Calculated properties

Cu$_{2}$BeGeTe$_{4}$ in I$\bar{4}$2m, No. 121
functional: DFT-r2SCAN
density: 5.81 g/cm³
energy above competing phases: 31 meV/atom
cohesive energy: 3.25 eV/atom

CuBe$_{2}$GaSe$_{4}$ in I$\bar{4}$, No. 82
functional: r²SCAN+rVV10
density: 5.07 g/cm³
energy above competing phases: 17 meV/atom
cohesive energy: 3.95 eV/atom

BaSnGe$_{3}$O$_{9}$ in P$\bar{6}$c2, No. 188
functional: DFT-r2SCAN
density: 4.79 g/cm³
energy above competing phases: 7 meV/atom
cohesive energy: 5.13 eV/atom

double perovskite NaLa$_{2}$IrO$_{6}$
functional: DFT-r2SCAN
density: 7.31 g/cm³
energy above competing phases: -24 meV/atom
cohesive energy: 5.82 eV/atom

YInTe$_{3}$ in Ama2, No. 40
functional: r²SCAN+rVV10
density: 5.16 g/cm³
energy above competing phases: 41 meV/atom
cohesive energy: 3.91 eV/atom

HoTiFe8Co3 in Imm2
functional: DFT-r2SCAN
density: 8.16 g/cm³
energy above competing phases: 95 meV/atom
states at Fermi level: 0.45 per eV per atom

Ca3SbBO3 in P63/mmc
functional: DFT-r2SCAN
density: 3.43 g/cm³
energy above competing phases: -42 meV/atom
cohesive energy: 5.54 eV/atom

LaPtGeSi in Cmcm, no spin
functional: DFT-r2SCAN
density: 8.81 g/cm³
cohesive energy: 5.55 eV/atom
states at Fermi level: 0.341 per eV per atom

Pd$_{5}$GaP in P4/mmm, No. 123
functional: DFT-PBEsol
density: 10.38 g/cm³
energy above competing phases: -22 meV/atom
states at Fermi level: 0.11 per eV per atom

Ge$_{2}$Te$_{3}$ in C2/m, No. 12
functional: DFT-r2SCAN
density: 4.59 g/cm³
energy above competing phases: 20 meV/atom
cohesive energy: 2.95 eV/atom

Heusler Cu$_{2}$ZrIn
functional: DFT-r2SCAN
density: 8.49 g/cm³
energy above competing phases: -27 meV/atom
cohesive energy: 4.25 eV/atom
states at Fermi level: 0.32 per eV per atom

BaSbO$_{2}$Cl in Cmcm, No. 63
functional: r²SCAN+rVV10
density: 5.27 g/cm³
energy above competing phases: -58 meV/atom
cohesive energy: 4.80 eV/atom

Ba$_{2}$LaAg$_{5}$S$_{6}$ in C2/m, No. 12
functional: DFT-r2SCAN
density: 5.66 g/cm³
energy above competing phases: -16 meV/atom
cohesive energy: 4.13 eV/atom

Cd$_{5}$TeSe$_{4}$ in P3m1, No. 156
functional: r²SCAN+rVV10
density: 5.64 g/cm³
energy above competing phases: 12 meV/atom
cohesive energy: 2.67 eV/atom

NiV$_{2}$Se$_{4}$ in C2/m, No. 12
functional: r²SCAN+rVV10
density: 6.13 g/cm³
energy above competing phases: 14 meV/atom
cohesive energy: 4.47 eV/atom
states at Fermi level: 0.11 per eV per atom

Gd3SbO7 in Cmcm
functional: DFT-r2SCAN
density: 7.77 g/cm³
energy above competing phases: -62 meV/atom
cohesive energy: 6.29 eV/atom

Hf$_{2}$ZnAl$_{3}$ in R$\bar{3}$m, No. 166
functional: DFT-r2SCAN
density: 8.30 g/cm³
energy above competing phases: -27 meV/atom
cohesive energy: 4.66 eV/atom
states at Fermi level: 0.33 per eV per atom

CdMn7O12 in Im-3
functional: DFT-r2SCAN
density: 5.75 g/cm³
energy above competing phases: 22 meV/atom
cohesive energy: 4.87 eV/atom
states at Fermi level: 0.13 per eV per atom

La$_{2}$Pt$_{4}$AlSi$_{3}$ in P$\bar{4}$m2, No. 115
functional: DFT-r2SCAN
density: 10.47 g/cm³
energy above competing phases: -6 meV/atom
cohesive energy: 6.02 eV/atom
states at Fermi level: 0.49 per eV per atom

Co2P-type MnFeP
functional: DFT-r2SCAN
density: 6.78 g/cm³
energy above competing phases: 36 meV/atom
cohesive energy: 4.26 eV/atom
states at Fermi level: 0.19 per eV per atom

Cd5SeS4 in I-4
functional: DFT-r2SCAN
density: 4.91 g/cm³
energy above competing phases: 4 meV/atom
cohesive energy: 2.77 eV/atom

CaSn$_{2}$As$_{2}$ in R$\bar{3}$m, No. 166
functional: vdW-DF-cx
density: 5.50 g/cm³
energy above competing phases: -50 meV/atom
states at Fermi level: 0.08 per eV per atom

L21 Ni$_{2}$HfAl
functional: DFT (LDA)
density: 10.12 g/cm³
energy above competing phases: 19 meV/atom
states at Fermi level: 0.69 per eV per atom

Sc$_{3}$Te$_{3}$Se in I4$_{1}$32, No. 214
functional: r²SCAN+rVV10
density: 5.38 g/cm³
energy above competing phases: 37 meV/atom
cohesive energy: 4.81 eV/atom
states at Fermi level: 0.47 per eV per atom

dysprosium pyrogermanate in C2/m, No. 12
functional: DFT-HSE06
density: 6.24 g/cm³
energy above competing phases: -40 meV/atom

Na$_{5}$Co$_{3}$F$_{12}$ in P$\bar{1}$, No. 2
functional: r²SCAN+U
density: 3.62 g/cm³
energy above competing phases: 9 meV/atom

HfTaC$_{2}$ in R$\bar{3}$m, No. 166
functional: r²SCAN+rVV10
density: 13.64 g/cm³
energy above competing phases: -15 meV/atom
cohesive energy: 8.57 eV/atom
states at Fermi level: 0.27 per eV per atom
measured: Ta0.5Hf0.5C (alloy, rock salt, Fm-3m): density 13.6 g/cm³ (X-ray diffraction)

CaHfPt$_{2}$ in Fm$\bar{3}$m, No. 225
functional: DFT-r2SCAN
density: 13.28 g/cm³
energy above competing phases: 173 meV/atom
cohesive energy: 5.88 eV/atom
states at Fermi level: 0.50 per eV per atom

Y$_{3}$TiN$_{4}$ in Cmmm, No. 65
functional: DFT-r2SCAN
density: 5.84 g/cm³
energy above competing phases: 126 meV/atom
cohesive energy: 6.35 eV/atom
states at Fermi level: 0.19 per eV per atom

Sc$_{4}$ZrN$_{5}$ in I4/mmm, No. 139
functional: DFT-r2SCAN
density: 4.93 g/cm³
energy above competing phases: 8 meV/atom
cohesive energy: 6.74 eV/atom
states at Fermi level: 0.13 per eV per atom

Sc2Fe3Si in P63/mmc
functional: DFT-r2SCAN
density: 5.46 g/cm³
energy above competing phases: -47 meV/atom
cohesive energy: 4.89 eV/atom
states at Fermi level: 0.20 per eV per atom

TcCuAl$_{2}$ in Fm$\bar{3}$m, No. 225
functional: DFT-r2SCAN
density: 6.74 g/cm³
energy above competing phases: 124 meV/atom
cohesive energy: 4.64 eV/atom
states at Fermi level: 0.52 per eV per atom